Simulation summary

When Cd substituting for Mg in MgHfIr2 [P4/mmm] (1 in 8) is calculated with LDA (remark: doubtful: it includes the strain energy of another functional's geometry), the energy of substitution is 1.1 eV.
We ran DD-r2SCANH on Cs2KInF4 [No. 8] and found that its calculated bandgap energy is 5.7 eV.
When MgCu2O4 [No. 74] is calculated with HSE06, the average DOS within approximately ±0.4 eV of the Fermi level is 0.078 states/eV per atom, the degree of spin polarisation around EF is -2.78 % and the largest single-site spin moment (m_max) is 0.771 Bohr magnetons.
We ran r2SCAN on Ta substituting for Ti in AgCrTiS4 [I212121] (1 in 4) (remark: doubtful: the moment doesn't fit the electron count, so bands are partly filled on this k-mesh) and found that its net spin magnetization integrated over the cell is 11.31 Bohr magnetons and its largest single-site spin moment (m_max) is 2.887 Bohr magnetons.
When Mg2Pt4AlSi3 [No. 115] is calculated with MN15-L, the average DOS within approximately ±0.4 eV of the Fermi level is 0.388 states/eV per atom.
When SnGe [No. 8] is calculated with r2SCAN, the a is 14.35 angstrom, the unit cell dimension b is 4.322 angstrom and the c-axis length is 6.141 angstrom.
When Tl2Cu2ZrS4 [C2/m] is calculated with HISS, the calculated max. energy gap near EF is 1.381 eV and the calculated occupied-unoccupied gap is 1.381 eV.
We ran MS0 on HfVGe [No. 129] and found that its calculated bandgap energy is 0.0 eV.
We ran r2SCAN on a (001) slab of Sr2P [No. 227] (6.2 Å film) and found that its workfunction is 2.7 eV.
We ran PET-OMAD-S (machine-learned potential) on Ti5Se3S [Cm] and found that its ΔHf is -1.2 eV atom⁻¹.
We ran HSE06 on the neutral H interstitial (H_i) in TiTa3O6 [No. 148] (40-atom cell) and found that its calculated max. energy gap near EF is 1.183 eV and its calculated occupied-unoccupied gap is 0.000 eV.
We ran HSE12 on a (10-10) slab of Sc3RhGa3Si2 [No. 189] (5.7 Å film) and found that its workfunction is 3.7 eV.